DFT results

ZrMnNi4 (F-43m) / r²SCAN / site-projected magnetic moment of Zr -0.13 Bohr magnetons / site-projected magnetic moment of Mn 3.98 Bohr magnetons / site-projected magnetic moment of Ni 0.38 Bohr magnetons
ScHf5Co6 (Cmmm) / r²SCAN / site-projected magnetic moment of Sc -0.23 Bohr magnetons
Ni2Ir (I4/mmm) / r²SCAN / site-projected magnetic moment of Ni 0.87 Bohr magnetons / site-projected magnetic moment of Ir 0.66 Bohr magnetons
K2LiVF6 (Fm-3m) / r²SCAN+U / site-projected magnetic moment of V 1.54 Bohr magnetons
Sc6NiSb2 (P-62m) / r²SCAN / site-projected magnetic moment of Ni 0.27 Bohr magnetons / site-projected magnetic moment of Sb -0.03 Bohr magnetons
Zn2NiTeO6 (C2/c) / r²SCAN+U / site-projected magnetic moment of Ni 1.67 Bohr magnetons
LiPuVF6 (P-31c) / r²SCAN+U / site-projected magnetic moment of Pu 4.44 Bohr magnetons / site-projected magnetic moment of V 2.25 Bohr magnetons
Fe4Ni5Rh2 (P-1) / r²SCAN / site-projected magnetic moment of Rh 0.71 Bohr magnetons
Y3Fe5O12 (Ia-3d) / r²SCAN+U / site-projected magnetic moment of O 0.07 Bohr magnetons; vs measured: ordered moment 0.032 μB (garnet, for O, 298 K, polarized neutron diffraction)
MnAu6Ge (I4/mmm) / r²SCAN / site-projected magnetic moment of Mn 4.28 Bohr magnetons
C10H10Br2Cl4CoN2 (P-1) / r²SCAN+rVV10 / site-projected magnetic moment of Co 2.49 Bohr magnetons
Sr2ZrOsO6 (C2/m) / r²SCAN / site-projected magnetic moment of Os 0.99 Bohr magnetons
Ni2CoV2O8 (Cmce) / r²SCAN+U / site-projected magnetic moment of Ni 1.68 Bohr magnetons / site-projected magnetic moment of Co 2.58 Bohr magnetons / site-projected magnetic moment of V 0.10 Bohr magnetons
Cr2NiRh6 (C2/m) / r²SCAN / site-projected magnetic moment of Cr 2.69 Bohr magnetons / site-projected magnetic moment of Ni -0.81 Bohr magnetons
K4Ce3PaS8 (R-3m) / r²SCAN+rVV10 / site-projected magnetic moment of Ce 1.06 Bohr magnetons / site-projected magnetic moment of Pa 1.14 Bohr magnetons
ScMnRu2 (P4/mmm) / r²SCAN / site-projected magnetic moment of Mn 3.56 Bohr magnetons / site-projected magnetic moment of Ru -0.26 Bohr magnetons